{"formula": "V2AsN", "sg": "P63/mmc", "xc": "DFT-r2SCAN", "electron occupation of the 3d subshell per vanadium atom": 3.8, "normalized first moment of the occupied V 3d projected density of states about E_F [eV]": -2.63, "electron occupation of the 4s subshell per arsenic atom": 1.6, "normalized first moment of the occupied As 4s projected density of states about E_F [eV]": -11.97, "electron occupation of the 4p subshell per arsenic atom": 3.6, "normalized first moment of the occupied As 4p projected density of states about E_F [eV]": -4.05}
{"formula": "LaNiSi3", "sg": "I4mm, #107", "xc": "DFT-r2SCAN", "electron occupation of the 3p subshell per silicon atom": 2.7, "normalized first moment of the occupied Si 3p projected density of states about E_F [eV]": -3.96}
{"formula": "hafnium metal", "sg": "Cmcm, #63", "xc": "DFT-r2SCAN", "hafnium 5d density of states at the Fermi energy per eV per hafnium atom": 0.81}
{"formula": "Co2Pt7", "sg": "Fmmm, #69", "xc": "DFT-r2SCAN", "magnetic moment at the Co site [Bohr magnetons]": 2.32}
{"formula": "Cs2RbPdO2", "sg": "Pnnm", "xc": "r2SCAN+rVV10", "electron band mass [m₀]": 12.00}
{"formula": "Eu7H12Cl2", "sg": "P-6, #174", "xc": "DFT-r2SCAN", "volume per atom [Å^3/atom]": 14.8}
{"formula": "AlVO3", "sg": "P1", "xc": "r2SCAN+U", "magnetization M [μB per atom]": 0.00}
{"formula": "C8H10Br2MnN4O2", "sg": "C2/c", "xc": "r2SCAN+rVV10", "modulus of elasticity in shear [GPa]": 6.0, "Young's modulus of elasticity [GPa]": 16.2, "Poisson's ratio (μ)": 0.34, "ρ [g/cm^3]": 2.26, "bulk modulus of elasticity [GPa]": 17.3, "A^U": 1.1}
{"formula": "La4GeAs2S", "sg": "P2/m", "xc": "r2SCAN+rVV10", "elastic modulus c44 [GPa]": 55.2, "elastic modulus c55 [GPa]": 56.1, "elastic modulus c66 [GPa]": 43.2, "elastic modulus c15 [GPa]": -20.7, "elastic modulus c25 [GPa]": 19.1, "elastic modulus c35 [GPa]": -2.1}
{"formula": "Tl4MgU3Te8", "sg": "R-3m", "xc": "r2SCAN+rVV10", "transport spin polarization P_t [%]": 100}
{"formula": "caesium triborate", "sg": "P212121, #19", "xc": "DFT-r2SCAN", "ΔH_f [eV atom⁻¹]": -2.59}
{"formula": "BaLa5Zn6", "sg": "Cmmm, #65", "xc": "DFT-r2SCAN", "K_0 [GPa]": 43}